DFT results

compound & symmetry & functional & remark & result \\
\hline
SnGeS2Se2 & Pm & r2SCAN+D3(BJ) & - & lowest zone-center optical phonon frequency (negative if imaginary) 81.12 1/cm \\
AuAlSb4O12 & P2/m & AM05 & doubtful & N(E) within ~0.4 eV of E_F 0.098 states/eV per atom \\